La5N4F (space group Immm) by r2SCAN meta-GGA → interband contribution to ε2 at 0.5 eV 29, interband contribution to ε2 at 0.75 eV 6.4, interband contribution to ε2 at 1 eV 2.6, interband contribution to ε2 at 1.25 eV 1.2, interband contribution to ε2 at 1.5 eV 0.67, interband contribution to ε2 at 2 eV 0.75